Compound	Symmetry	System	Functional	Remark	Result
SrMg2O3	Immm	constrained to the BaMg2O3 lattice	TM	-	calculated lowest direct band-gap energy E_dir 2.981 eV
V2MoSn	Ama2	-	DFT-PBEsol	-	near-Fermi-level density of states (DOS, window half-width ≈ 0.2 eV) 0.644 states/eV per atom
Nb3Mn2Pd	P4/mmm	-	DFT-PBEsol	-	calculated energy gap 0.0 eV
RbCoO6Cl	P312	-	DFT-PBEsol	without LO-TO splitting	highest-frequency Γ mode without LO–TO splitting 751 1/cm
RaCaScSbO6	F-43m	-	HSE06+BSE	-	E_B of the lowest-lying direct exciton 0.609 eV; refractive index at 589 nm including excitonic effects 2.049
CsRbMg2SbP	P-3m1	-	DFT-r2SCAN	-	mean atomic volume 35 A^3/atom
Sc2Au2Cd3	R-3m	-	AM05	-	near-Fermi-level density of states (DOS, window half-width ≈ 0.2 eV) 0.469 states/eV per atom
Mo2NbW8	C2/m	external pressure of 6 GPa	PET-OMat-S (machine-learned potential)	-	mean atomic volume 16 A^3/atom
GaAlBAs3	Cm	-	DFT-PBEsol	-	bulk modulus B 86 GPa
PdAu2Sn4	R-3m	constrained to the PdCu2Sn4 lattice	DFT-PBEsol	-	near-Fermi-level density of states (DOS, window half-width ≈ 0.2 eV) 0.373 states/eV per atom
AgCu3Au3	I4mm	-	MACE-MPA-0 (machine-learned potential)	-	mean atomic volume 16 A^3/atom
LiScTaCoCu2Al3	Pm	biaxially strained by -0.8% in the (001) plane	DFT-HSE06	-	calculated energy gap 0.0 eV